| compound | space group | functional | result |
|---|---|---|---|
| HfNb4GeB2 | I4/mcm | r2SCAN meta-GGA | E_f -0.6 eV atom⁻¹ |
| RbMnF3 | P63/mmc | r²SCAN+U | maximum on-site magnetic moment 4.23 μB; μ_0M_s 0.00 T; energy by which FM order is favored over the best competing order -26 meV per magnetic atom |
| MnBrCl2 | C2/m | r²SCAN+U+rVV10 | V/N 25 Å3/atom |
| Ni3Sb4O6F6 | I-43m | r²SCAN+U | computed band gap 3.5 eV |